Computed values

We ran r2SCAN+D3(BJ) on wurtzite indium antimonide in P6₃mc (pressurized to 1 GPa) (remark: doubtful: it includes the strain energy of another functional's geometry) and found that its H − HB1 is -113.0 meV atom⁻¹.